Calculated properties

Crystal & Functional & Base-10 logarithm of the internal quantum efficiency at 10 A·cm⁻² [%] \\
\hline
Ba impurity in a 30 nm Al6Ga16In14N36 layer & drift-diffusion with HSE06 capture coefficients and radiative matrix elements & -0.735 \\